Calculated properties

NbMoZn4 [P63mc, no. 186]; r2SCAN meta-GGA; total magnetic moment per atom 0.00 Bohr magnetons per atom
SrRuO3 [Pnma]; r2SCAN meta-GGA; total magnetic moment per atom 0.40 Bohr magnetons per atom; vs expt.: saturation moment per atom 0.32 μB (GdFeO3-type orthorhombic perovskite, approximate)
ZrW2B4 [Immm]; r2SCAN meta-GGA; total magnetic moment per atom 0.00 Bohr magnetons per atom
Cu2Sc3S3 [I4/mmm, no. 139]; r2SCAN meta-GGA; total magnetic moment per atom 0.00 Bohr magnetons per atom